Simulation summary

Within r2SCAN, a substitutional Er impurity at the Si site (Er(Si)) in 4H-SiC (4H structure, k site of the Si sublattice, defect charge -1) is found to have a radial distance R of the 3 nearest C atoms from Er of 2.19 angstrom, a radial force constant kr between Er and each of its 3 nearest C neighbours of 12.8 eV/Å², an Er–C distance (4th nearest C atom) of 2.22 angstrom and an Er–C stretching force constant for the 4th nearest C atom of 11.3 eV/Å².